With r2SCAN + spin-orbit coupling, we obtain for electrons as charge carriers in orthorhombic Ba$_3$GeS$_5$ (space group Pnma, No. 62) a largest ratio of power factor to scattering time at 300 K of 8.8 ×10¹⁰ W/(m K² s), a largest ratio of power factor to scattering time at 600 K of 19 ×10¹⁰ W/(m K² s) and a largest ratio of power factor to scattering time at 900 K of 27 ×10¹⁰ W/(m K² s). With r2SCAN + spin-orbit coupling, we obtain for hole carriers in monoclinic LaAs$_2$P (space group Pm, No. 6) (remark: The undoped crystal's own electrons and holes change the coefficient by 10 μV/K or more up to 10¹⁹ per cm³ at 300 K, up to 10²⁰ at 600 K and up to 10²¹ at 900 K, and the second set's often at heavier doping and lower temperature too. Those values, of which some even have their sign reversed, hang on the overlap, and on giving electrons and holes the same relaxation time. r2SCAN can close a real gap. HSE06 gives these bands no gap) a largest ratio of power factor to scattering time at 300 K of 33 ×10¹⁰ W/(m K² s), a largest ratio of power factor to scattering time at 600 K of 73 ×10¹⁰ W/(m K² s) and a largest ratio of power factor to scattering time at 900 K of 89 ×10¹⁰ W/(m K² s).